First-principles data

(10-10) LiPt$_{2}$Sn surface (P6$_{3}$/mmc), 11.7 Å film by GGA-PBE -> mean nearest-neighbour distance 2.674 Å, slab thickness between the outermost nuclei 10.06 Å, minimum interatomic distance 2.586 Å
niobium disilicide (NbSi$_{2}$), (0001)-oriented film, about 9 Å thick, with Mo for the outermost Nb by GGA-PBEsol -> mean nearest-neighbour distance 2.508 Å, out-of-plane distance between the outermost atoms 6.602 Å, nearest-neighbor distance between a substituted site and the rest of the film 2.437 Å
GeSb$_{2}$SeTe$_{3}$ (R3m), atomically thin sheet, 2 layers by rVV10 -> mean nearest-neighbour distance 2.971 Å, out-of-plane distance between the outermost atoms 25.10 Å, mean interlayer distance 13.91 Å
manganese monoantimonide (MnSb) (P6$_{3}$/mmc), (11-20)-oriented surface, 4.0 Å film by GGA-PBEsol -> mean nearest-neighbour distance 2.596 Å, slab thickness between the outermost nuclei 2.753 Å, minimum interatomic distance 2.596 Å
(100) GeSiN$_{2}$O surface (P2$_{1}$), 9.6 Å film by GGA-PBEsol -> mean nearest-neighbour distance 1.692 Å, slab thickness between the outermost nuclei 8.122 Å, minimum interatomic distance 1.618 Å
Ti4AgCu (P4/mmm), (110) surface, 4.1 Å film by GGA-PBEsol -> mean nearest-neighbour distance 2.567 Å, slab thickness between the outermost nuclei 1.946 Å, minimum interatomic distance 2.469 Å
ordered PtS$_{0.5}$Se$_{0.5}$Te (P3m1), atomically thin sheet, 3 layers by PBE+D3(BJ) -> mean nearest-neighbour distance 2.576 Å, out-of-plane distance between the outermost atoms 27.32 Å, mean interlayer distance 9.781 Å
Cu2O (Pn-3m), (111) surface, 5.0 Å film by GGA-PBE -> mean nearest-neighbour distance 1.848 Å, slab thickness between the outermost nuclei 4.031 Å, minimum interatomic distance 1.824 Å
(001) W$_{2}$MoSi$_{6}$ surface (C222), 13.3 Å film by GGA-PBE -> mean nearest-neighbour distance 2.511 Å, slab thickness between the outermost nuclei 11.18 Å, minimum interatomic distance 2.443 Å
(010) ordered Mo$_{0.75}$W$_{0.25}$Si$_{2}$ surface (Immm), 11.8 Å film by GGA-PBE -> mean nearest-neighbour distance 2.563 Å, slab thickness between the outermost nuclei 10.29 Å, minimum interatomic distance 2.515 Å
(010) SnGe$_{2}$SeTe$_{2}$ surface (Cm), 4.2 Å film by GGA-PBE -> mean nearest-neighbour distance 2.738 Å, slab thickness between the outermost nuclei 2.207 Å, minimum interatomic distance 2.619 Å
(11-20) Al$_{2}$CS surface (R-3m), 6.4 Å film by GGA-PBE -> mean nearest-neighbour distance 2.092 Å, slab thickness between the outermost nuclei 5.204 Å, minimum interatomic distance 1.978 Å
(11-20) Bi2Te3-type indium sesquitelluride surface (R-3m), 8.6 Å film by GGA-PBE -> mean nearest-neighbour distance 2.835 Å, slab thickness between the outermost nuclei 7.769 Å, minimum interatomic distance 2.770 Å
hafnium(III) nitride (HfN) (P6$_{3}$/mmc), (10-10)-oriented surface, 8.1 Å film by GGA-PBEsol -> mean nearest-neighbour distance 2.199 Å, slab thickness between the outermost nuclei 6.792 Å, minimum interatomic distance 2.165 Å
(110) ordered TiGa$_{0.5}$Al$_{0.5}$ surface (P4/mmm), 8.0 Å film by GGA-PBE -> mean nearest-neighbour distance 2.770 Å, slab thickness between the outermost nuclei 6.144 Å, minimum interatomic distance 2.735 Å
barium yttrium niobate (Ba$_{2}$YNbO$_{6}$), (110)-oriented film, about 9 Å thick, with Te for the outermost O by GGA-PBEsol -> mean nearest-neighbour distance 2.286 Å, out-of-plane distance between the outermost atoms 10.67 Å, nearest-neighbor distance between a substituted site and the rest of the film 2.792 Å
(001) CdSbS$_{2}$Cl surface (Pnma), 12.8 Å film by GGA-PBE -> mean nearest-neighbour distance 2.508 Å, slab thickness between the outermost nuclei 11.11 Å, minimum interatomic distance 2.370 Å
yttrium monoaluminate (YAlO$_{3}$) (R-3c), (11-20)-oriented surface, 5.3 Å film by GGA-PBE -> mean nearest-neighbour distance 1.928 Å, slab thickness between the outermost nuclei 4.490 Å, minimum interatomic distance 1.816 Å
zinc-blende CdS (F-43m), (110) surface, 14.6 Å film by GGA-PBE -> mean nearest-neighbour distance 2.525 Å, slab thickness between the outermost nuclei 12.85 Å, minimum interatomic distance 2.477 Å
(110) PdNi$_{3}$ surface (Pmmm), 8.3 Å film by GGA-PBEsol -> mean nearest-neighbour distance 2.441 Å, slab thickness between the outermost nuclei 6.417 Å, minimum interatomic distance 2.385 Å
nickel monosilicide (NiSi), (001)-oriented film, about 8 Å thick, with Pt for the outermost Ni by GGA-PBEsol -> mean nearest-neighbour distance 2.287 Å, out-of-plane distance between the outermost atoms 7.530 Å, nearest-neighbor distance between a substituted site and the rest of the film 2.387 Å
Fe2O3 (R-3c), (10-11) surface, 5.8 Å film by GGA-PBEsol -> mean nearest-neighbour distance 1.805 Å, slab thickness between the outermost nuclei 5.387 Å, minimum interatomic distance 1.756 Å
ordered Zr$_{0.5}$Ti$_{0.5}$Si, (100)-oriented film, about 7 Å thick (on the ordered crystal's own axes), with Ta for the outermost Ti by GGA-PBEsol -> mean nearest-neighbour distance 2.497 Å, out-of-plane distance between the outermost atoms 5.803 Å, nearest-neighbor distance between a substituted site and the rest of the film 2.483 Å
ilmenite CdSnO3 (R-3), (0001) surface, 4.9 Å film by DFT-LDA -> mean nearest-neighbour distance 2.062 Å, slab thickness between the outermost nuclei 3.114 Å, minimum interatomic distance 2.057 Å
(001) Co$_{2}$Cu$_{3}$ surface (Immm), 12.6 Å film by GGA-PBEsol -> mean nearest-neighbour distance 2.431 Å, slab thickness between the outermost nuclei 11.22 Å, minimum interatomic distance 2.408 Å
(11-20) ordered GaP$_{0.2}$As$_{0.8}$ surface (R3m), 4.0 Å film by GGA-PBE -> mean nearest-neighbour distance 2.395 Å, slab thickness between the outermost nuclei 2.574 Å, minimum interatomic distance 2.311 Å
(100) cubic germanium(II) telluride surface (Fm-3m), 12.0 Å film by GGA-PBEsol -> mean nearest-neighbour distance 2.752 Å, slab thickness between the outermost nuclei 8.997 Å, minimum interatomic distance 2.737 Å
calcium disilicide (CaSi$_{2}$), (11-20)-oriented film, about 10 Å thick, with Sr for the outermost Ca by GGA-PBE -> mean nearest-neighbour distance 2.631 Å, out-of-plane distance between the outermost atoms 8.430 Å, nearest-neighbor distance between a substituted site and the rest of the film 3.298 Å
(001) AgCuF$_{4}$ surface (P2$_{1}$/c), 10.6 Å film by DFT-LDA -> mean nearest-neighbour distance 1.874 Å, slab thickness between the outermost nuclei 9.519 Å, minimum interatomic distance 1.819 Å
(010) CoNiB$_{2}$ surface (Amm2), 5.8 Å film by GGA-PBEsol -> mean nearest-neighbour distance 1.903 Å, slab thickness between the outermost nuclei 4.176 Å, minimum interatomic distance 1.747 Å
HfTiN (Pmn21), (100) surface, 7.9 Å film by GGA-PBE -> mean nearest-neighbour distance 2.064 Å, slab thickness between the outermost nuclei 6.221 Å, minimum interatomic distance 1.939 Å
CaMg2Sb2 (P-3m1), (0001) surface, 15.2 Å film by GGA-PBE -> mean nearest-neighbour distance 2.911 Å, slab thickness between the outermost nuclei 12.69 Å, minimum interatomic distance 2.773 Å